Simulation summary

tetragonal FeK6Br8 (space group I4/mmm, #139) by r²SCAN+U+rVV10 => volume 36 A^3/atom
orthorhombic Al2GaPt2NiHf3 (space group Amm2, #38) by r2SCAN => ħω_p 3.35 eV, root-mean-square Fermi velocity 6.07 ×10⁵ m/s, interconnect figure of merit ρλ 27.0 ×10⁻¹⁶ Ω m², lowest Drude plasma frequency 0.84 eV, highest plasma frequency ω_p in any direction 5.67 eV, ρ_0λ along the best axis 9.48 ×10⁻¹⁶ Ω m²